Computed values

We ran HSE on RbLi₂BiCl₆ (R-3, no. 148) and found that its effective mass of electrons is 0.98 m₀. We ran r²SCAN on Sr₂Li₂CuAgO₄ (C2, no. 5) and found that its effective mass of electrons is 1.30 m₀. When Ba2PN3 (Cmcm) is calculated with SCAN, the effective mass of electrons is 0.56 m₀. We ran GGA-PBEsol on NaLiAu2Br4 (P2/m) and found that its effective mass of electrons is 0.41 m₀. We ran GGA-PBEsol on AlVO4 (C2/m) (remark: doubtful) and found that its effective mass of electrons is 2.12 m₀. When Zr₂SiGeO₈ (I-4m2, no. 119) is calculated with mBJ (remark: doubtful), the effective mass of electrons is 3.56 m₀. We ran DFT-LDA on Al₄TeSeS₂ (Cm, no. 8) and found that its effective mass of electrons is 0.40 m₀. When barium pyrovanadate (C2/m, no. 12) is calculated with HSE12s, the effective mass of electrons is 2.03 m₀. When MgB₂S₄ (I4/m, no. 87) is calculated with GGA-PBEsol, the effective mass of electrons is 0.60 m₀. We ran r²SCAN on SnSi4CGe4 (P1) and found that its effective mass of electrons is 0.27 m₀. We ran GGA-PBEsol on Zn₄SSePoTe (I-4, no. 82) and found that its effective mass of electrons is 0.06 m₀. We ran DFT-LDA on CsKTeSe (P3m1, no. 156) and found that its effective mass of electrons is 0.25 m₀. We ran r²SCAN on BaCa₄Te₅ (C2/m, no. 12) (remark: doubtful) and found that its effective mass of electrons is 0.38 m₀. When InGaAlP3 (Cc) is calculated with r2SCAN+D3(BJ) (remark: doubtful), the effective mass of electrons is 0.36 m₀. We ran HSE on CaCd2TeO6 (R3) and found that its effective mass of electrons is 0.31 m₀. When Ba₂SrCaSe₄ (P2/m, no. 10) is calculated with GGA-PBEsol (remark: doubtful), the effective mass of electrons is 0.40 m₀. We ran DFT-LDA on a sheet of Ga2SeS (Pm) (2 layers) and found that its effective mass of electrons is 0.17 m₀. We ran rVV10 on an ultrathin sheet of Pt₃NiO₈ (R-3m, no. 166) (2 layers) and found that its effective mass of electrons is 2.71 m₀. We ran DFT-LDA on an ultrathin sheet of HRhS₂ (Pmn2₁, no. 31) (1 layer) (remark: doubtful) and found that its effective mass of electrons is 0.16 m₀. When SnCd2HgSe4 (I-4) is calculated with HLE16 (remark: doubtful), the effective mass of electrons is 0.51 m₀. When SnGeSi4 (I-4m2) is calculated with HSE, the effective mass of electrons is 0.28 m₀. We ran r²SCAN on AlNbO4 (C2/c) (remark: doubtful) and found that its effective mass of electrons is 4.50 m₀. We ran DFT-LDA on Cu2MoSe4 (I-42m) and found that its effective mass of electrons is 1.19 m₀. We ran r2SCAN+D3(BJ) on copper sulfate (P2₁/m, no. 11) (remark: not the ground state) and found that its effective mass of electrons is 3.83 m₀. When AgAu3In4O8 (R-3m) is calculated with r²SCAN, the effective mass of electrons is 0.55 m₀. We ran GGA-PBEsol on Rb₂SSe₂ (Cmc2₁, no. 36) and found that its effective mass of electrons is 0.48 m₀. When Ga3Al2P3Sb2 (Imm2) is calculated with r²SCAN (remark: doubtful), the effective mass of electrons is 0.25 m₀. When BaGeP₂ (I-42d, no. 122) is calculated with r²SCAN, the effective mass of electrons is 0.36 m₀. We ran r2SCAN+D3(BJ) on an ultrathin sheet of AgNCO (P2₁/m, no. 11) (2 layers) and found that its effective mass of electrons is 1.28 m₀. When rocksalt magnesium selenide (Fm-3m, no. 225) is calculated with MS-B86bl (remark: doubtful), the effective mass of electrons is 0.30 m₀. When Ba2RaAl3Si3H3 (R3) is calculated with r²SCAN, the effective mass of electrons is 0.34 m₀. When InGaAl₂S₆ (R3, no. 146) is calculated with SCAN, the effective mass of electrons is 0.19 m₀.